Simulation summary

With MACE-MPA-0 (machine-learned potential), we obtain for 10H-ZnS (P63mc) (-0.8% biaxial strain in the (0001) plane) an elastic strain energy of 1.210 meV per atom and a half-trace of the in-plane stress tensor (compression negative) of -1.220 GPa.
With GFN1-xTB (tight binding), we obtain for GeSi11 (P-4m2) (+3.6% isotropic strain within the (001) plane) an elastic strain energy of 21.28 meV per atom and a half-trace of the in-plane stress tensor (compression negative) of 4.057 GPa.
With MACE-MPA-0 (machine-learned potential), we obtain for ZnSiO3 (R32) (+3% uniaxial strain along [11-20]) an elastic strain energy of 4.166 meV per atom and a uniaxial stress (tension positive) of 4.799 GPa.
With MACE-MPA-0 (machine-learned potential), we obtain for MnP-type iridium monosilicide (Pnma) (under +2.25% shear between [100] and [010]) an elastic strain energy of 2.427 meV per atom and a σ_shear of 2.389 GPa.
Calculations on hafnium zirconate (Pc) (+1% axial strain in the [010] direction) with LDA yield an elastic strain energy of 1.121 meV per atom and a uniaxial stress (tension positive) of 3.252 GPa.
Calculations on Sc3Al2N5 (R-3m) (-1.2% isotropic strain within the (0001) plane) with PBEsol yield an elastic strain energy of 5.279 meV per atom and a half-trace of the in-plane stress tensor (compression negative) of -6.931 GPa.
Calculations on La2AuCoSb4 (P-4m2) (-1.5% biaxial strain in the (001) plane) with PET-OMat-S (machine-learned potential) yield an elastic strain energy of 2.981 meV per atom and a half-trace of the in-plane stress tensor (compression negative) of -1.297 GPa.
Calculations on MgZnO2 (P3m1) (-1.5% uniaxial strain along [1-100]) with RPBE yield an elastic strain energy of 1.119 meV per atom and a uniaxial stress (tension positive) of -1.789 GPa.
With MACE-MPA-0 (machine-learned potential), we obtain for Sr2TiNbO6 (P4/mmm) (+2.25% biaxial strain in the (001) plane, other dimensions held) an elastic strain energy of 15.93 meV per atom and a half-trace of the in-plane stress tensor (compression negative) of 8.219 GPa.
With PBEsol, we obtain for In3AsSb2 (Imm2) (-0.75% axial strain in the [100] direction) an elastic strain energy of 0.370 meV per atom and a uniaxial stress (tension positive) of -0.461 GPa.
With PBEsol, we obtain for GaBO2S (Ima2) (under +3.6% shear between [010] and [001]) an elastic strain energy of 0.834 meV per atom and a σ_shear of 0.486 GPa.
Calculations on Pb2HfNbO6 (P4/mmm) (-0.75% isotropic strain within the (001) plane) with PBEsol (remark: doubtful) yield an elastic strain energy of 1.966 meV per atom.
Calculations on Fe3Ni3Si2 (Pmmm) (+1% isotropic strain within the (100) plane) with MACE-MPA-0 (machine-learned potential) yield an elastic strain energy of 0.757 meV per atom and a half-trace of the in-plane stress tensor (compression negative) of 1.062 GPa.
With GFN1-xTB (tight binding), we obtain for Pb4TeSe3 (Pm-3m) (-3.6% strain along [111], no Poisson relaxation) an elastic strain energy of 13.29 meV per atom and a uniaxial stress (tension positive) of -4.385 GPa.
Calculations on lithium iodate (P63) (-2% isotropic strain within the (0001) plane) with MACE-MPA-0+D3(BJ) (machine-learned potential) yield an elastic strain energy of 4.312 meV per atom and a half-trace of the in-plane stress tensor (compression negative) of -2.745 GPa.
With PET-MAD-S 1.6 (machine-learned potential), we obtain for NaNO2 (Imm2) (+3% shear strain between [001] and [100]) an elastic strain energy of 0.359 meV per atom and a σ_shear of 0.239 GPa.
With GFN1-xTB (tight binding), we obtain for Ga6AlP2As5 (R3m) (-2% axial strain in the [0001] direction) an elastic strain energy of 2.903 meV per atom and a uniaxial stress (tension positive) of -2.031 GPa.
Calculations on titanium(III) nitride (+1% isotropic strain within the (110) plane) with GFN1-xTB (tight binding) yield an elastic strain energy of 2.431 meV per atom and a half-trace of the in-plane stress tensor (compression negative) of 3.851 GPa.
With CHGNet 0.3.0 (machine-learned potential), we obtain for MoAlGe (P3212) (+1.2% isotropic strain within the (0001) plane) an elastic strain energy of 1.716 meV per atom and a half-trace of the in-plane stress tensor (compression negative) of 1.534 GPa.
With PET-OMAD-S (machine-learned potential), we obtain for TaNbC2 (P-6m2) (+2.4% isotropic strain within the (10-10) plane) an elastic strain energy of 23.46 meV per atom and a half-trace of the in-plane stress tensor (compression negative) of 13.53 GPa.
Calculations on HfSi5N8 (I-4) (+0.8% uniaxial strain along [001]) with PBEsol yield an elastic strain energy of 0.257 meV per atom and a uniaxial stress (tension positive) of 1.063 GPa.
With PET-OMat-S (machine-learned potential), we obtain for ScYAl2O6 (P-3m1) (-2% isotropic strain within the (0001) plane) an elastic strain energy of 7.596 meV per atom and a half-trace of the in-plane stress tensor (compression negative) of -5.549 GPa.
Calculations on wurtzite mercury(II) telluride (-1.5% isotropic strain within the (11-20) plane) with PET-MAD-S 1.6+D3(BJ) (machine-learned potential) yield an elastic strain energy of 2.572 meV per atom and a half-trace of the in-plane stress tensor (compression negative) of -0.801 GPa.
With PET-OMat-S (machine-learned potential), we obtain for Co2Ag2In3Al3 (Pm) (-1.5% isotropic strain within the (001) plane) an elastic strain energy of 3.328 meV per atom and a half-trace of the in-plane stress tensor (compression negative) of -1.946 GPa.
With PET-OMAD-S (machine-learned potential), we obtain for Ti4MoN5 (R-3m) (+3% strain along [0001], no Poisson relaxation) an elastic strain energy of 10.20 meV per atom and a uniaxial stress (tension positive) of 11.52 GPa.
Calculations on Mg3Zn5O8 (P3m1) (+1% axial strain in the [1-100] direction) with rigid-ion Morse (force field) yield an elastic strain energy of 0.347 meV per atom and a uniaxial stress (tension positive) of 0.952 GPa.
Calculations on moissanite-6H (carborundum) (+1.6% biaxial strain parallel to (0001), zero out-of-plane strain) with GFN1-xTB (tight binding) yield an elastic strain energy of 9.134 meV per atom and a half-trace of the in-plane stress tensor (compression negative) of 7.821 GPa.
Calculations on Si2GeO6 (C222) (+2.4% uniaxial strain along [100]) with PET-OMat-S (machine-learned potential) yield an elastic strain energy of 3.212 meV per atom and a uniaxial stress (tension positive) of 2.903 GPa.
Calculations on Zn2GaAl3O8 (Cm) (+1.5% biaxial strain parallel to (001), zero out-of-plane strain) with PBE yield an elastic strain energy of 5.193 meV per atom and a half-trace of the in-plane stress tensor (compression negative) of 5.554 GPa.
Calculations on a sheet of HfSe2 (-0.8% biaxial strain in its plane) with PBEsol yield an elastic strain energy of 1.504 meV per atom and an avg. in-plane σ2D (tension > 0) of -0.727 N/m.
Calculations on beta-tridymite silicon(IV) oxide (-0.8% isotropic strain within the (10-10) plane) with PBE yield an elastic strain energy of 1.653 meV per atom and a half-trace of the in-plane stress tensor (compression negative) of -1.775 GPa.
With PET-MAD-S 1.6 (machine-learned potential), we obtain for Cd2TiSnO6 (R3) (+0.8% isotropic strain within the (0001) plane) an elastic strain energy of 1.553 meV per atom and a half-trace of the in-plane stress tensor (compression negative) of 2.545 GPa.